DFT results

## tetragonal CdZr2 (I4/mmm)
DFT (PBE) results
average DOS within approximately ±0.2 eV of the Fermi level: 0.842 states/eV per atom
⟨vF⟩: 3.435 10⁵ m/s

## TaTe2 (P63/mmc)
PBE+D3(BJ) results
crystal density: 9.535 g/cm³
average nearest-neighbour interatomic distance: 2.786 Å
unit-cell parameter a: 3.646 Å
lattice constant c: 13.20 Å
⟨d⟩ from the Te site to its 3 NNs: 2.786 Å
observed: TaTe2 (phase not stated): density 9.4 g/cm³ (monoclinic)

## orthorhombic AlGaIn2As2P2 (Pmm2), +4.5% shear strain between [100] and [010]
DFT-LDA results
average nearest-neighbour interatomic distance: 2.438 Å
d_min(Al–first shell): 2.385 Å
distance from aluminum to the furthest atom in its first coordination sphere: 2.446 Å

## InGa3Se2S2 (P3m1), +3% biaxial strain in the (0001) plane, other dimensions held
PBE+D3(BJ) results
electron effective mass: 0.11 m₀